Crystal & Symmetry & System & Method & Formation energy [eV] \\
\hline
GaCrAg$_{2}$F$_{8}$ & Cmmm & neutral $\mathrm{V_{Ag}}$ defect, 24-atom cell, chemical potentials of the pure elements & GGA-PBEsol & 0.00 \\